| Compound | Space group | Theory | Result |
|---|---|---|---|
| orthorhombic Ag1 Au1 Ba1 S2 | No. 67 | DFT-PBEsol | E_form -0.9 eV per atom |
| trigonal S1 Se2 Sr3 | No. 164 | LMBJ | hole conductivity effective mass (directional harmonic mean) 0.639 m_0 |